Computed values

Task: estimate the PBEsol result for ScNbC2 (space group R-3m).
Answer: direction-averaged ρλ 26.75 10⁻¹⁶ Ω m², basal-plane ρλ 26.22 10⁻¹⁶ Ω m², ρλ figure of merit for c-axis transport 27.88 10⁻¹⁶ Ω m², VRH Poisson's ratio 0.209, speed of sound (longitudinal, polycrystalline) 8.956 km/s and isotropic aggregate V$_S$ 5.431 km/s

Q: What does PBEsol give for ZnIr$_2$Y$_3$ (space group P4/mmm, tetragonal)?
A: The direction-averaged ρλ is 13.16 10⁻¹⁶ Ω m², the basal-plane ρλ is 10.65 10⁻¹⁶ Ω m² and the ρλ figure of merit for c-axis transport is 24.96 10⁻¹⁶ Ω m².

Q: What does PBEsol give for AlCu$_2$Pd (space group F$\bar{4}$3m, cubic)?
A: The direction-averaged ρλ is 7.050 10⁻¹⁶ Ω m².

Task: estimate the PBEsol result for NiTiZr$_2$ (space group P4/mmm, tetragonal).
Answer: direction-averaged ρλ 10.93 10⁻¹⁶ Ω m², basal-plane ρλ 10.40 10⁻¹⁶ Ω m², ρλ figure of merit for c-axis transport 12.16 10⁻¹⁶ Ω m², VRH Poisson's ratio 0.346, speed of sound (longitudinal, polycrystalline) 5.170 km/s and isotropic aggregate V$_S$ 2.509 km/s

Q: What does PBEsol give for LuLaSbTe (space group R3m, rhombohedral)?
A: The direction-averaged ρλ is 19.95 10⁻¹⁶ Ω m², the basal-plane ρλ is 20.98 10⁻¹⁶ Ω m², the ρλ figure of merit for c-axis transport is 18.18 10⁻¹⁶ Ω m², the VRH Poisson's ratio is 0.278, the speed of sound (longitudinal, polycrystalline) is 3.719 km/s and the isotropic aggregate V$_S$ is 2.063 km/s.

Task: estimate the PBEsol result for PtSiP$_2$ (space group P$\bar{4}$m2, tetragonal).
Answer: direction-averaged ρλ 19.96 10⁻¹⁶ Ω m², basal-plane ρλ 17.49 10⁻¹⁶ Ω m², ρλ figure of merit for c-axis transport 27.85 10⁻¹⁶ Ω m², VRH Poisson's ratio 0.356, speed of sound (longitudinal, polycrystalline) 5.199 km/s and isotropic aggregate V$_S$ 2.460 km/s

Q: What does PBEsol give for PtIr$_2$Zr (space group P4/mmm, tetragonal)?
A: The direction-averaged ρλ is 10.59 10⁻¹⁶ Ω m², the basal-plane ρλ is 9.768 10⁻¹⁶ Ω m², the ρλ figure of merit for c-axis transport is 12.74 10⁻¹⁶ Ω m², the VRH Poisson's ratio is 0.253, the speed of sound (longitudinal, polycrystalline) is 5.300 km/s and the isotropic aggregate V$_S$ is 3.048 km/s.

Q: What does PBEsol give for AlCoIrTa (space group P4mm, tetragonal)?
A: The direction-averaged ρλ is 9.042 10⁻¹⁶ Ω m², the basal-plane ρλ is 8.977 10⁻¹⁶ Ω m², the ρλ figure of merit for c-axis transport is 9.173 10⁻¹⁶ Ω m², the VRH Poisson's ratio is 0.293, the speed of sound (longitudinal, polycrystalline) is 5.314 km/s and the isotropic aggregate V$_S$ is 2.877 km/s.